First-principles data

formula & space group & functional & formation energy [eV/atom] \\
\hline
BiTa$_6$ & P4/nmm & r2SCAN+rVV10 & 0.02 \\